Relaxed structures from a DFT study of the reaction O-H* + V(NMe2)4 → O-V(NMe2)3* + HNMe2 (first ligand exchange) on hydroxylated α-Al2O3(0001), with 15.3 bridging OH per nm²

They can include metastable forms and reference structures, such as a clean host or a free molecule. Learned potentials proposed many of the starting structures, and made any amorphous part.

A slab (Al49C8H45N4O84V, net moment 1 μB), relaxed in r2SCAN+rVV10 with the first 35 atoms held:
191
Lattice="12.5758 0 0 -6.2879 10.891 0 0 0 27.5" pbc="T T F"
Al 0.001 0 6
Al 8.085 1.556 6
Al 3.594 3.112 6
Al -0.897 4.668 6
Al 7.187 6.224 6
Al 2.696 7.78 6
Al -1.796 9.335 6
O 11.002 0.59 6.137
O 1.299 1.069 6.137
O 3.871 1.453 6.137
O 6.511 2.146 6.137
O 9.383 2.625 6.137
O -0.621 3.009 6.137
O 2.019 3.702 6.137
O 4.892 4.181 6.137
O 7.464 4.565 6.137
O -2.472 5.258 6.137
O 0.401 5.737 6.137
O 2.972 6.121 6.137
O 5.612 6.814 6.137
O -4.091 7.293 6.137
O -1.519 7.677 6.137
O 1.121 8.369 6.137
O 3.994 8.848 6.137
O 6.565 9.233 6.137
O -3.37 9.925 6.137
O -0.498 10.404 6.137
O 2.074 10.789 6.137
Al 5.391 1.038 7.002
Al 0.899 2.594 7.002
Al 8.984 4.149 7.002
Al 4.492 5.705 7.002
Al 0.001 7.261 7.002
Al -4.491 8.817 7.002
Al 3.594 10.373 7.002
Al 2.696 0.519 7.28
Al 10.78 2.075 7.281
Al 6.288 3.63 7.281
Al 1.797 5.187 7.281
Al -2.694 6.742 7.28
Al 5.389 8.3 7.281
Al 0.9 9.854 7.281
O 4.277 0.063 8.28
O 6.789 0.561 8.279
O 9.597 0.935 8.278
O -0.215 1.622 8.28
O 2.298 2.114 8.276
O 5.106 2.488 8.278
O 7.865 3.179 8.284
O 10.38 3.672 8.278
O 0.615 4.044 8.278
O 3.377 4.732 8.279
O 5.889 5.227 8.279
O 8.696 5.599 8.281
O -1.114 6.288 8.28
O 1.402 6.782 8.279
O 4.207 7.155 8.28
O 6.97 7.846 8.279
O -3.091 8.337 8.275
O -0.28 8.711 8.278
O 2.478 9.402 8.28
O 4.992 9.896 8.277
O -4.773 10.268 8.278
Al 3.593 3.11 9.145
Al -0.898 4.665 9.149
Al 7.184 6.225 9.147
Al -1.792 9.33 9.148
Al 8.087 1.555 9.154
Al 2.698 7.782 9.159
Al -6.287 10.89 9.153
Al 5.39 1.032 9.61
Al 0.893 2.591 9.61
Al 8.974 4.153 9.614
Al 4.49 5.707 9.61
Al 0.007 7.259 9.612
Al -4.493 8.819 9.607
Al 3.592 10.378 9.614
O 8.361 0.128 10.464
O 11.187 0.487 10.466
O 1.115 0.964 10.467
O 3.867 1.664 10.459
O 6.685 2.035 10.474
O 9.191 2.526 10.467
O -0.625 3.234 10.462
O 2.2 3.579 10.467
O 4.697 4.072 10.464
O 7.45 4.795 10.475
O -2.291 5.147 10.469
O 0.218 5.631 10.468
O 2.977 6.332 10.471
O 5.793 6.71 10.47
O 8.307 7.186 10.457
O -1.515 7.896 10.462
O 1.314 8.246 10.472
O 3.806 8.745 10.461
O 6.567 9.466 10.455
O -3.181 9.804 10.464
O -0.675 10.294 10.465
Al 2.695 0.498 11.382
Al 10.777 2.077 11.389
Al 6.269 3.63 11.393
Al 1.804 5.178 11.388
Al -2.688 6.74 11.385
Al 5.392 8.33 11.389
Al 0.917 9.847 11.385
Al -0.017 0.033 11.731
Al 8.054 1.59 11.727
Al 3.562 3.086 11.709
Al -0.917 4.687 11.718
Al 7.176 6.261 11.707
Al 2.703 7.783 11.74
Al -1.803 9.348 11.718
O 6.945 0.444 12.622
H 4.831 0.595 12.628
O 9.595 1.121 12.572
O -0.422 1.554 12.632
O 2.445 1.965 12.613
O 5.104 2.687 12.585
O 7.645 3.132 12.612
O -2.046 3.564 12.609
H 8.398 3.748 12.637
O 0.621 4.212 12.57
O 3.155 4.595 12.634
O 5.97 5.18 12.608
O 8.696 5.768 12.573
O -1.317 6.207 12.629
O 1.587 6.648 12.63
H -0.569 6.828 12.649
O 4.248 7.448 12.633
O 6.788 7.789 12.594
O -2.931 8.22 12.609
H 7.532 8.414 12.626
O -0.263 8.87 12.566
O 2.281 9.319 12.616
O 5.123 9.814 12.577
H 3.049 9.916 12.646
O -4.764 10.421 12.563
O -2.208 10.869 12.617
H 0.325 2.176 12.658
H 3.997 5.061 12.689
H 4.655 6.606 12.858
H 7.367 0.136 13.428
H 2.863 1.674 13.427
H -1.651 3.278 13.436
H -2.532 7.934 13.434
H 5.357 9.457 13.436
H 9.777 1.359 13.48
H 5.197 2.927 13.521
H 0.755 4.528 13.464
H 6.272 4.882 13.471
H 8.854 6.048 13.475
H 1.998 6.386 13.459
H -0.086 9.12 13.472
H -4.6 10.67 13.472
H 2.505 3.782 14.686
H 6.076 7.1 14.689
H 5.017 0.957 14.815
H 7.172 2.273 14.865
H 3.727 7.748 15.166
H 1.178 4.685 15.444
H 3.574 1.686 15.542
H 6.747 5.69 15.512
C 4.657 1.585 15.64
N 5.298 2.892 15.622
C 1.89 3.851 15.585
C 6.046 6.527 15.624
H 1.288 2.933 15.676
C 6.739 2.732 15.762
H 7.233 3.701 15.884
N 4.712 6.052 15.926
C 3.782 7.15 16.087
H 2.783 6.77 16.31
H 6.444 7.173 16.427
H 4.857 1.044 16.579
H 6.991 2.118 16.641
V 4.524 4.315 16.632
N 2.698 4.082 16.76
H 4.077 7.825 16.907
H 1.22 5.186 17.776
C 1.893 4.331 17.936
H 6.667 5.505 18.116
H 1.261 3.464 18.176
N 5.156 4.069 18.375
H 2.524 4.553 18.795
H 3.851 2.52 18.906
C 6.326 4.773 18.852
H 7.159 4.085 19.062
C 4.702 3.069 19.313
H 5.496 2.344 19.542
H 6.112 5.319 19.783
H 4.393 3.52 20.269

A slab (Al49C8H45N4O84V, net moment 1 μB), relaxed in r2SCAN+rVV10 with the first 35 atoms held:
191
Lattice="12.5758 0 0 -6.2879 10.891 0 0 0 27.5" pbc="T T F"
Al 0.001 0 6
Al 8.085 1.556 6
Al 3.594 3.112 6
Al -0.897 4.668 6
Al 7.187 6.224 6
Al 2.696 7.78 6
Al -1.796 9.335 6
O 11.002 0.59 6.137
O 1.299 1.069 6.137
O 3.871 1.453 6.137
O 6.511 2.146 6.137
O 9.383 2.625 6.137
O -0.621 3.009 6.137
O 2.019 3.702 6.137
O 4.892 4.181 6.137
O 7.464 4.565 6.137
O -2.472 5.258 6.137
O 0.401 5.737 6.137
O 2.972 6.121 6.137
O 5.612 6.814 6.137
O -4.091 7.293 6.137
O -1.519 7.677 6.137
O 1.121 8.369 6.137
O 3.994 8.848 6.137
O 6.565 9.233 6.137
O -3.37 9.925 6.137
O -0.498 10.404 6.137
O 2.074 10.789 6.137
Al 5.391 1.038 7.002
Al 0.899 2.594 7.002
Al 8.984 4.149 7.002
Al 4.492 5.705 7.002
Al 0.001 7.261 7.002
Al -4.491 8.817 7.002
Al 3.594 10.373 7.002
Al 2.695 0.518 7.28
Al 10.78 2.075 7.281
Al 6.288 3.63 7.28
Al 1.797 5.188 7.281
Al -2.693 6.743 7.28
Al 5.389 8.3 7.282
Al 0.9 9.854 7.281
O 4.277 0.063 8.28
O 6.789 0.56 8.278
O 9.598 0.935 8.278
O -0.215 1.622 8.281
O 2.297 2.114 8.276
O 5.106 2.489 8.278
O 7.866 3.179 8.283
O 10.381 3.671 8.278
O 0.615 4.044 8.278
O 3.377 4.732 8.279
O 5.889 5.227 8.279
O 8.697 5.6 8.278
O -1.113 6.288 8.28
O 1.402 6.781 8.281
O 4.206 7.155 8.281
O 6.969 7.846 8.279
O -3.091 8.338 8.275
O -0.28 8.711 8.278
O 2.478 9.402 8.281
O 4.992 9.896 8.278
O -4.774 10.268 8.278
Al 3.592 3.11 9.143
Al -0.896 4.666 9.15
Al 7.184 6.226 9.144
Al -1.791 9.329 9.148
Al 0 -0.001 9.155
Al 8.088 1.554 9.153
Al 2.696 7.782 9.163
Al 5.39 1.032 9.609
Al 0.892 2.591 9.611
Al 8.978 4.152 9.611
Al 4.488 5.71 9.609
Al 0.006 7.258 9.613
Al -4.494 8.821 9.608
Al 3.592 10.375 9.615
O 8.36 0.128 10.463
O 11.186 0.487 10.467
O 1.113 0.963 10.466
O 3.867 1.666 10.457
O 6.689 2.036 10.468
O 9.19 2.527 10.47
O -0.624 3.233 10.465
O 2.198 3.582 10.467
O 4.698 4.074 10.466
O 7.454 4.795 10.469
O -2.291 5.146 10.466
O 0.217 5.628 10.468
O 2.976 6.329 10.476
O 5.793 6.71 10.471
O 8.305 7.188 10.455
O -1.515 7.897 10.461
O 1.311 8.245 10.474
O 3.805 8.742 10.463
O 6.566 9.464 10.458
O -3.181 9.806 10.464
O -0.677 10.295 10.466
Al 2.695 0.498 11.383
Al 10.776 2.077 11.391
Al 6.278 3.633 11.373
Al 1.8 5.179 11.4
Al -2.69 6.74 11.381
Al 5.391 8.33 11.395
Al 0.915 9.845 11.384
Al -0.017 0.033 11.734
Al 8.053 1.588 11.727
Al 3.556 3.088 11.705
Al -0.918 4.686 11.718
Al 7.177 6.266 11.703
Al 2.701 7.775 11.748
Al -1.807 9.349 11.718
O 6.94 0.443 12.616
H 4.833 0.586 12.646
O 9.593 1.121 12.573
O -0.423 1.555 12.633
O 2.438 1.968 12.596
O 5.11 2.666 12.559
O 7.636 3.125 12.623
O -2.05 3.565 12.607
H 8.392 3.737 12.649
O 0.616 4.217 12.587
O 3.164 4.594 12.638
H 3.994 5.085 12.627
O 5.986 5.171 12.606
O 8.696 5.767 12.569
O -1.318 6.213 12.616
O 1.583 6.644 12.627
H -0.57 6.836 12.618
O 4.247 7.453 12.639
O 6.782 7.78 12.608
O -2.936 8.219 12.605
H 7.525 8.406 12.643
O -0.269 8.873 12.574
O 2.28 9.322 12.607
O 5.123 9.815 12.579
H 3.049 9.916 12.641
O -4.765 10.422 12.563
O -2.212 10.867 12.626
H 0.323 2.178 12.659
H 4.673 6.632 12.897
H 7.352 0.153 13.433
H 2.823 1.687 13.43
H -1.66 3.286 13.439
H 6.364 4.875 13.439
H -2.542 7.937 13.434
H 5.353 9.451 13.436
H 9.771 1.361 13.482
H 5.279 2.874 13.478
H 0.745 4.539 13.48
H 8.85 6.049 13.471
H 1.907 6.392 13.503
H -0.125 9.167 13.474
H -4.597 10.659 13.475
H 1.845 8.241 14.75
H 2.275 3.673 14.783
H -0.11 6.656 14.775
H 4.279 5.522 14.858
H 1.171 2.403 15.348
H 5.73 6.347 15.448
H 2.926 2.181 15.477
H 5.645 4.571 15.484
C 2.116 2.927 15.565
C 5.056 5.495 15.626
C 0.281 6.285 15.731
C 2.155 7.789 15.701
H 3.244 7.855 15.746
H -0.024 5.239 15.835
N 1.73 6.397 15.79
H -0.209 6.859 16.534
H 1.734 8.396 16.519
N 2.112 3.532 16.878
N 4.46 5.541 16.942
V 2.612 5.32 17.07
H 2.973 1.856 17.841
H 1.207 1.936 17.917
C 2.122 2.547 17.936
H 5.967 4.399 17.893
C 5.425 5.351 17.999
H 6.178 6.153 17.997
H 0.385 4.667 18.81
N 2.077 5.904 18.751
H 2.185 3.031 18.912
H 3.556 7.382 18.896
H 4.931 5.351 18.972
C 0.839 5.484 19.373
H 0.112 6.307 19.426
C 2.662 7.045 19.423
H 1.958 7.888 19.476
H 1.01 5.137 20.403
H 2.944 6.795 20.456

A slab (Al49C8H45N4O84V, net moment 1 μB), relaxed in r2SCAN+rVV10 with the first 35 atoms held:
191
Lattice="12.5758 0 0 -6.2879 10.891 0 0 0 27.5" pbc="T T F"
Al 0.001 0 6
Al 8.085 1.556 6
Al 3.594 3.112 6
Al -0.897 4.668 6
Al 7.187 6.224 6
Al 2.696 7.78 6
Al -1.796 9.335 6
O 11.002 0.59 6.137
O 1.299 1.069 6.137
O 3.871 1.453 6.137
O 6.511 2.146 6.137
O 9.383 2.625 6.137
O -0.621 3.009 6.137
O 2.019 3.702 6.137
O 4.892 4.181 6.137
O 7.464 4.565 6.137
O -2.472 5.258 6.137
O 0.401 5.737 6.137
O 2.972 6.121 6.137
O 5.612 6.814 6.137
O -4.091 7.293 6.137
O -1.519 7.677 6.137
O 1.121 8.369 6.137
O 3.994 8.848 6.137
O 6.565 9.233 6.137
O -3.37 9.925 6.137
O -0.498 10.404 6.137
O 2.074 10.789 6.137
Al 5.391 1.038 7.002
Al 0.899 2.594 7.002
Al 8.984 4.149 7.002
Al 4.492 5.705 7.002
Al 0.001 7.261 7.002
Al -4.491 8.817 7.002
Al 3.594 10.373 7.002
Al 2.695 0.519 7.28
Al 10.78 2.075 7.281
Al 6.289 3.631 7.28
Al 1.797 5.187 7.281
Al -2.694 6.743 7.28
Al 5.39 8.298 7.281
Al 0.899 9.854 7.281
O 4.275 0.065 8.28
O 6.789 0.559 8.278
O 9.598 0.933 8.279
O -0.217 1.622 8.281
O 2.297 2.115 8.278
O 5.106 2.488 8.277
O 7.869 3.177 8.28
O 10.382 3.671 8.278
O 0.614 4.044 8.279
O 3.376 4.733 8.28
O 5.89 5.227 8.277
O 8.699 5.601 8.278
O -1.114 6.289 8.28
O 1.399 6.783 8.278
O 4.207 7.156 8.279
O 6.97 7.845 8.28
O -3.092 8.338 8.278
O -0.283 8.712 8.279
O 2.478 9.4 8.281
O 4.992 9.894 8.279
O -4.775 10.268 8.279
Al 3.594 3.111 9.148
Al 7.187 6.221 9.149
Al -1.795 9.333 9.15
Al 0.001 -0.001 9.152
Al 8.087 1.554 9.151
Al -0.896 4.667 9.151
Al 2.696 7.778 9.153
Al 5.388 1.038 9.61
Al 0.896 2.595 9.612
Al 8.981 4.149 9.61
Al 4.487 5.706 9.611
Al -0.002 7.261 9.611
Al -4.495 8.818 9.611
Al 3.591 10.372 9.612
O 8.36 0.122 10.463
O 11.185 0.478 10.47
O 1.11 0.963 10.464
O 3.869 1.676 10.459
O 6.694 2.033 10.468
O 9.197 2.521 10.467
O -0.622 3.233 10.467
O 2.2 3.59 10.47
O 4.706 4.074 10.461
O 7.463 4.788 10.46
O -2.29 5.145 10.466
O 0.214 5.631 10.466
O 2.969 6.343 10.466
O 5.796 6.702 10.467
O 8.298 7.188 10.465
O -1.521 7.901 10.463
O 1.302 8.256 10.47
O 3.806 8.742 10.467
O 6.563 9.456 10.465
O -3.187 9.813 10.467
O -0.684 10.3 10.466
Al 2.695 0.517 11.383
Al 10.78 2.074 11.389
Al 6.289 3.629 11.383
Al 1.796 5.186 11.399
Al -2.696 6.741 11.384
Al 5.39 8.297 11.389
Al 0.9 9.853 11.385
Al 12.554 0.021 11.724
Al 8.062 1.577 11.722
Al 3.573 3.128 11.715
Al -0.921 4.688 11.719
Al 7.164 6.244 11.719
Al 2.672 7.792 11.726
Al -1.82 9.356 11.72
O 6.939 0.443 12.611
O 9.603 1.101 12.57
O -0.422 1.543 12.632
O 2.446 1.996 12.598
O 5.111 2.655 12.569
O 7.661 3.098 12.629
O -2.044 3.557 12.613
O 0.614 4.222 12.587
O 3.178 4.649 12.619
O 6.042 5.108 12.6
H 3.923 5.273 12.625
O 8.704 5.768 12.569
O -1.321 6.216 12.617
O 1.556 6.663 12.618
H -0.568 6.833 12.616
O 4.217 7.323 12.568
O 6.764 7.764 12.63
O -2.944 8.224 12.609
O -0.28 8.883 12.578
O 2.275 9.325 12.618
O 5.141 9.779 12.611
H 3.031 9.938 12.64
O -4.769 10.435 12.569
O -2.22 10.877 12.628
H 4.818 0.605 12.65
H 0.331 2.158 12.657
H 8.414 3.713 12.651
H 7.517 8.379 12.651
H 7.341 0.161 13.436
H 2.843 1.706 13.423
H -1.639 3.273 13.436
H 6.44 4.817 13.424
H -2.546 7.938 13.434
H 5.533 9.491 13.439
H 9.769 1.366 13.474
H 5.266 2.931 13.472
H 0.749 4.547 13.479
H 8.864 6.034 13.474
H 1.889 6.403 13.488
H 4.373 7.569 13.48
H -0.142 9.185 13.475
H -4.599 10.698 13.473
H -0.062 6.752 14.748
H 1.912 8.314 14.745
H 2.329 3.732 14.786
H 4.331 5.569 14.791
H 1.191 2.489 15.343
H 5.633 4.543 15.416
H 5.826 6.306 15.395
H 2.939 2.234 15.505
C 2.142 2.995 15.572
C 5.098 5.498 15.566
C 0.318 6.346 15.693
C 2.179 7.86 15.708
H 0.017 5.297 15.752
N 1.767 6.464 15.771
H 3.264 7.939 15.823
H -0.183 6.887 16.513
H 1.713 8.461 16.507
N 2.125 3.611 16.881
N 4.51 5.566 16.884
V 2.659 5.389 17.048
H 5.982 4.352 17.799
H 2.937 1.933 17.883
H 1.171 2.041 17.913
C 2.095 2.638 17.949
C 5.474 5.319 17.932
H 6.255 6.094 17.942
N 2.163 6.004 18.731
H 0.422 4.84 18.799
H 2.142 3.131 18.921
H 4.987 5.316 18.908
H 3.704 7.419 18.861
C 0.913 5.635 19.361
H 0.222 6.488 19.421
C 2.8 7.123 19.394
H 2.133 7.995 19.449
H 1.076 5.278 20.388
H 3.079 6.865 20.427

A slab (Al49C8H45N4O84V, net moment 1 μB), relaxed in r2SCAN+rVV10 with the first 35 atoms held:
191
Lattice="12.5758 0 0 -6.2879 10.891 0 0 0 27.5" pbc="T T F"
Al 0.001 0 6
Al 8.085 1.556 6
Al 3.594 3.112 6
Al -0.897 4.668 6
Al 7.187 6.224 6
Al 2.696 7.78 6
Al -1.796 9.335 6
O 11.002 0.59 6.137
O 1.299 1.069 6.137
O 3.871 1.453 6.137
O 6.511 2.146 6.137
O 9.383 2.625 6.137
O -0.621 3.009 6.137
O 2.019 3.702 6.137
O 4.892 4.181 6.137
O 7.464 4.565 6.137
O -2.472 5.258 6.137
O 0.401 5.737 6.137
O 2.972 6.121 6.137
O 5.612 6.814 6.137
O -4.091 7.293 6.137
O -1.519 7.677 6.137
O 1.121 8.369 6.137
O 3.994 8.848 6.137
O 6.565 9.233 6.137
O -3.37 9.925 6.137
O -0.498 10.404 6.137
O 2.074 10.788 6.137
Al 5.39 1.038 7.002
Al 0.899 2.594 7.002
Al 8.984 4.149 7.002
Al 4.492 5.705 7.002
Al 0.001 7.261 7.002
Al -4.49 8.817 7.002
Al 3.594 10.373 7.002
Al 2.695 0.519 7.281
Al 10.78 2.075 7.281
Al 6.289 3.631 7.28
Al 1.798 5.187 7.281
Al -2.694 6.742 7.281
Al 5.39 8.298 7.281
Al 0.899 9.854 7.281
O 4.276 0.065 8.28
O 6.789 0.559 8.278
O 9.598 0.933 8.279
O -0.216 1.621 8.281
O 2.297 2.116 8.278
O 5.107 2.489 8.277
O 7.869 3.177 8.28
O 10.382 3.671 8.278
O 0.614 4.045 8.278
O 3.376 4.733 8.28
O 5.89 5.227 8.277
O 8.7 5.6 8.278
O -1.114 6.289 8.28
O 1.4 6.783 8.279
O 4.207 7.156 8.279
O 6.971 7.845 8.28
O -3.092 8.339 8.278
O -0.283 8.712 8.279
O 2.479 9.4 8.281
O 4.992 9.895 8.279
O -4.775 10.268 8.279
Al 3.595 3.111 9.148
Al 0.001 -0.001 9.152
Al 8.087 1.555 9.151
Al -0.896 4.667 9.15
Al 7.187 6.222 9.15
Al 2.697 7.778 9.154
Al -1.794 9.333 9.151
Al 5.388 1.038 9.61
Al 0.896 2.595 9.612
Al 8.981 4.15 9.61
Al 4.488 5.707 9.611
Al -0.001 7.261 9.611
Al -4.495 8.818 9.611
Al 3.591 10.373 9.613
O 8.36 0.122 10.463
O 11.185 0.478 10.47
O 1.111 0.964 10.464
O 3.869 1.676 10.459
O 6.695 2.034 10.468
O 9.197 2.52 10.466
O -0.621 3.233 10.466
O 2.2 3.591 10.469
O 4.706 4.075 10.461
O 7.463 4.789 10.46
O -2.288 5.145 10.466
O 0.215 5.631 10.466
O 2.97 6.344 10.465
O 5.796 6.702 10.467
O 8.298 7.188 10.465
O -1.52 7.901 10.464
O 1.303 8.256 10.471
O 3.807 8.743 10.467
O 6.563 9.456 10.465
O -3.187 9.813 10.467
O -0.684 10.3 10.466
Al 2.695 0.518 11.383
Al 10.781 2.074 11.389
Al 6.289 3.63 11.384
Al 1.797 5.186 11.398
Al -2.695 6.741 11.383
Al 5.391 8.297 11.389
Al 0.9 9.853 11.386
Al 12.554 0.021 11.725
Al 8.062 1.577 11.722
Al 3.573 3.129 11.715
Al -0.92 4.687 11.719
Al 7.165 6.244 11.72
Al 2.673 7.793 11.726
Al -1.82 9.357 11.721
O 6.939 0.442 12.611
O 9.604 1.101 12.57
O -0.422 1.543 12.631
O 2.446 1.996 12.597
O 5.112 2.655 12.568
O 7.661 3.098 12.628
O -2.044 3.556 12.612
O 0.615 4.222 12.586
O 3.178 4.65 12.62
O 6.041 5.109 12.599
H 3.924 5.272 12.631
O 8.706 5.767 12.566
O -1.32 6.216 12.616
O 1.557 6.663 12.618
H -0.569 6.834 12.618
O 4.217 7.324 12.57
O 6.766 7.764 12.63
O -2.944 8.223 12.608
O -0.28 8.881 12.577
O 2.275 9.325 12.619
O 5.142 9.778 12.613
H 3.03 9.938 12.644
O -4.768 10.435 12.569
O -2.219 10.877 12.628
H 4.82 0.603 12.651
H 0.332 2.158 12.659
H 8.414 3.713 12.651
H 7.519 8.379 12.653
H 7.338 0.162 13.438
H 2.844 1.706 13.421
H -1.636 3.271 13.434
H 6.436 4.82 13.425
H -2.547 7.937 13.434
H 5.54 9.489 13.438
H 9.768 1.367 13.474
H 5.267 2.93 13.472
H 0.746 4.547 13.479
H 8.869 6.029 13.472
H 1.904 6.394 13.479
H 4.369 7.581 13.48
H -0.141 9.18 13.475
H -4.6 10.702 13.473
H -0.051 6.678 14.746
H 2.338 3.735 14.779
H 4.348 5.608 14.814
H 1.902 8.275 14.751
H 1.224 2.468 15.328
H 5.69 4.633 15.437
H 5.805 6.402 15.444
H 2.977 2.236 15.467
C 2.17 2.984 15.556
C 5.11 5.56 15.595
C 0.322 6.296 15.704
C 2.162 7.838 15.724
H 0.038 5.242 15.78
N 1.767 6.438 15.802
H 3.244 7.932 15.856
H -0.202 6.843 16.505
H 1.677 8.444 16.506
N 2.16 3.578 16.874
N 4.509 5.582 16.908
V 2.663 5.363 17.072
H 3.009 1.895 17.835
H 6.027 4.417 17.815
H 1.242 1.974 17.888
C 2.156 2.585 17.924
C 5.473 5.356 17.961
H 6.217 6.167 17.997
H 0.446 4.73 18.833
N 2.157 5.938 18.767
H 2.207 3.061 18.904
H 4.977 5.31 18.931
H 3.662 7.392 18.909
C 0.921 5.53 19.402
C 2.769 7.064 19.442
H 0.209 6.364 19.48
H 2.078 7.917 19.512
H 1.104 5.164 20.423
H 3.06 6.8 20.47

A slab (Al49H21O84), relaxed in r2SCAN+rVV10 with the first 35 atoms held:
154
Lattice="12.5758 0 0 -6.2879 10.891 0 0 0 27.5" pbc="T T F"
Al 0.001 0 6
Al 8.085 1.556 6
Al 3.594 3.112 6
Al -0.897 4.668 6
Al 7.187 6.224 6
Al 2.696 7.78 6
Al -1.796 9.335 6
O 11.002 0.59 6.137
O 1.299 1.069 6.137
O 3.871 1.453 6.137
O 6.511 2.146 6.137
O 9.383 2.625 6.137
O -0.621 3.009 6.137
O 2.019 3.702 6.137
O 4.892 4.181 6.137
O 7.464 4.565 6.137
O -2.472 5.258 6.137
O 0.401 5.737 6.137
O 2.972 6.121 6.137
O 5.612 6.814 6.137
O -4.091 7.293 6.137
O -1.519 7.677 6.137
O 1.121 8.369 6.137
O 3.994 8.848 6.137
O 6.565 9.233 6.137
O -3.37 9.925 6.137
O -0.498 10.404 6.137
O 2.074 10.788 6.137
Al 5.39 1.038 7.002
Al 0.899 2.594 7.002
Al 8.984 4.149 7.002
Al 4.492 5.705 7.002
Al 0.001 7.261 7.002
Al -4.49 8.817 7.002
Al 3.594 10.373 7.002
Al 2.696 0.518 7.281
Al 10.781 2.073 7.28
Al 6.288 3.633 7.281
Al 1.798 5.187 7.28
Al -2.695 6.743 7.28
Al 5.391 8.299 7.283
Al 0.898 9.855 7.28
O 4.276 0.067 8.28
O 6.788 0.563 8.28
O 9.598 0.933 8.278
O -0.212 1.619 8.284
O 2.3 2.115 8.281
O 5.105 2.491 8.28
O 7.869 3.178 8.28
O 10.384 3.668 8.274
O 0.617 4.044 8.281
O 3.373 4.734 8.282
O 5.887 5.227 8.278
O 8.7 5.6 8.276
O -1.111 6.286 8.28
O 1.398 6.782 8.28
O 4.203 7.154 8.281
O 6.973 7.845 8.278
O -3.088 8.337 8.276
O -0.284 8.712 8.28
O 2.475 9.404 8.28
O 4.992 9.895 8.276
O -4.772 10.268 8.28
Al -0.896 4.662 9.139
Al 8.086 1.558 9.152
Al 3.595 3.115 9.151
Al 7.185 6.223 9.152
Al 2.694 7.783 9.152
Al -1.796 9.338 9.151
Al -6.284 10.883 9.158
Al 5.394 1.044 9.611
Al 0.903 2.581 9.614
Al 8.975 4.149 9.606
Al 4.487 5.714 9.618
Al 0.004 7.261 9.606
Al -4.492 8.815 9.613
Al 3.591 10.375 9.612
O 3.806 8.743 10.45
O 8.355 0.138 10.462
O 11.191 0.473 10.467
O 1.123 0.959 10.475
O 3.876 1.669 10.467
O 6.689 2.054 10.475
O 9.206 2.52 10.457
O -0.616 3.22 10.466
O 2.199 3.58 10.484
O 4.69 4.084 10.469
O 7.465 4.801 10.456
O -2.285 5.134 10.458
O 0.213 5.629 10.475
O 2.954 6.332 10.475
O 5.8 6.711 10.461
O 8.314 7.186 10.459
O -1.512 7.879 10.467
O 1.302 8.258 10.471
O 6.567 9.456 10.462
O -3.176 9.797 10.467
O -0.687 10.3 10.466
Al 2.712 0.502 11.388
Al 10.783 2.05 11.389
Al 6.288 3.681 11.408
Al 1.788 5.178 11.38
Al -2.687 6.723 11.384
Al 5.39 8.296 11.412
Al 0.903 9.879 11.378
Al 12.564 0.002 11.737
Al 8.073 1.612 11.72
Al 3.614 3.111 11.719
Al -0.939 4.641 11.697
Al 7.192 6.267 11.724
Al 2.709 7.816 11.716
Al -1.797 9.304 11.724
O 6.874 0.531 12.6
O 9.593 1.093 12.564
O -0.42 1.527 12.634
O 2.498 1.988 12.639
O 5.138 2.802 12.647
O 7.676 3.134 12.606
O 10.524 3.526 12.602
H 8.417 3.76 12.646
O 0.595 4.243 12.619
O 3.166 4.661 12.608
O 6.021 5.184 12.564
O 8.724 5.754 12.559
O -1.322 6.153 12.638
H -0.502 6.66 12.618
O 1.51 6.729 12.637
O 4.217 7.382 12.607
O 6.795 7.786 12.609
O -2.915 8.185 12.611
H 7.529 8.42 12.631
O -0.246 9.014 12.624
O 2.275 9.354 12.587
O 5.122 9.779 12.584
H 3.037 9.956 12.638
O -4.749 10.43 12.566
O -2.22 10.823 12.632
H 4.918 0.389 12.674
H 0.334 2.137 12.677
H 4.44 6.44 12.678
H 5.565 1.97 12.873
H 0.198 8.215 12.918
H 7.154 0.145 13.435
H 2.933 1.663 13.433
H -1.666 3.248 13.435
H 6.192 4.849 13.446
H 5.351 9.42 13.444
H 9.757 1.329 13.476
H 2.826 4.406 13.467
H 0.573 4.668 13.478
H 8.87 6.007 13.469
H 1.929 6.559 13.486
H -2.539 7.94 13.46
H -4.589 10.65 13.483
